Computed values

crystal, system, functional, remark, "isotropic aggregate bulk modulus, (K_V + K_R)/2 [GPa]", "Hill shear modulus, G_H [GPa]"
"polar orthorhombic (Pca21) ZrO2 with Sr on 6.25% of the cation sites and compensating vacancies on 3.12% of the O sites, with the dopants filling adjacent cation planes in turn, normal to the polar phase's b axis", "stress-free, Zr30Sr2O62 cell", DFT (PBEsol), not checked against measurements, 187, 88
"lanthanum–cerium co-doped tetragonal HfO2 (P42/nmc), on 6.25% and 3.12% of cation sites respectively, with 1.56% of O sites vacant as compensation", "fully relaxed Hf29La2CeO63 supercell, one special quasi-random structure", r²SCAN+rVV10, "not checked against measurements; the tetragonal cell is distorted, and is tetragonal only on average", 215, 82
P42/nmc Hf0.5Zr0.5O2 containing 6.25 cation% Sn and non-compensating O vacancies on 3.12% of the O sublattice, "fully relaxed Hf15Zr15Sn2O62 supercell, one special quasi-random structure", r²SCAN+rVV10, not checked against measurements, 188, 59
monoclinic (P21/c) ZrO2 with Al on 6.25% of the cation sites and Ta on 6.25% of the cation sites, "stress-free, one quasi-random Zr28Al2Ta2O64 cell", r²SCAN+rVV10, not checked against measurements, 195, 86